DFT results

Task: estimate the PBE result for Zn6GaAl3O12 (space group #8) (ε_[001] = -1%, uniaxial).
Answer: hole mass (harmonic mean over directions) 1.208 m_e, energy relative to the unstrained cell 0.429 meV/atom and uniaxial stress, positive in tension -1.257 GPa

Task: estimate the PET-MAD-S 1.6 (machine-learned potential) result for ScB7N8 (space group #38) (remark: doubtful: it includes the strain energy of another functional's geometry).
Answer: energy of formation -1.07 eV per atom

Q: What does PBEsol give for a sheet of BiOCl?
A: The mean in-plane Young's modulus of the sheet is 90.60 N/m.

Q: What does PBE give for MgCdSe2 (space group P3m1) (+1.5% biaxial strain in the (11-20) plane, other dimensions held)?
A: The mean distance to the nearest neighbour is 2.647 Å, the shortest distance from Cd to its first shell of neighbours is 2.686 Å and the longest distance from Cd to its first shell of neighbours is 2.705 Å.

Q: What does r2SCAN give for Ge3SiO8 (space group C2/m) (+1% uniaxial strain along [001])?
A: The mean electron mass is 0.31 electron masses.

Q: What does SevenNet-l3i5 (machine-learned potential) give for RuPtInSb (space group Cm)?
A: The volume is 19.6 Å³ per atom.

Q: What does HSE06@PBE give for KAg2SbTe4 (space group #121)?
A: The theoretical smallest direct gap is 0.861 eV.

Task: estimate the PBEsol result for TaNbMo2Ir4Si4 (space group #6).
Answer: lattice constant a 6.305 Å, lattice constant b 3.798 Å, lattice constant c 7.175 Å, density 13.02 g/cm³, mean distance to the nearest neighbour 2.440 Å and β of the conventional cell 90.06 °

Task: estimate the PBEsol result for an isolated sheet of germanium selenide (biaxial in-plane strain ε = +1.5%).
Answer: theoretical band gap 0.99 eV

Task: estimate the r2SCAN result for In3GaTe2Se2 (space group F222) (+1% uniaxial strain along [001]).
Answer: volume 30.2 Å³ per atom

Q: What does SCAN give for Cd3B2Pb3C2 (space group P-6m2) (at 8 GPa)?
A: The density of states within about 0.2 eV of the Fermi level is 0.329 states/eV per atom.

Q: What does PBEsol give for tetragonal lead titanate ((100) plane strained biaxially by +2.4%)?
A: The lattice constant c is 4.287 Å, the density is 7.761 g/cm³, the mean distance to the nearest neighbour is 1.994 Å, the shortest distance from Ti to its first shell of neighbours is 1.760 Å, the longest distance from Ti to its first shell of neighbours is 2.017 Å and the strain normal to the (100) plane is -1.649 %.
Measurements on unstrained PbTiO3 (P4mm) find a density of 7.9 g/cm³ (single crystal). Measurements on unstrained PbTiO3 (tetragonal perovskite type, P4mm) find a = 3.896, c = 4.136 Å.

Q: What does PBEsol give for PbGe5Si10 (space group #1) (remark: doubtful: the gap is so narrow that the bands may be inverted)?
A: The hole mass (harmonic mean over directions) is 0.160 m_e.

Q: What does CHGNet 0.3.0 (machine-learned potential) give for Rb2TaNbO6 (space group #25)?
A: The volume is 14.0 Å³ per atom.

Task: estimate the HSE06 result for cubic zinc telluride.
Answer: theoretical smallest direct gap 2.300 eV
As measured, it has a band gap of 2.26 eV (298 K).

Q: What does revPBE give for Al3SbAs2 (space group #44) (remark: without LO-TO splitting)?
A: The top optical phonon is 341 cm⁻¹.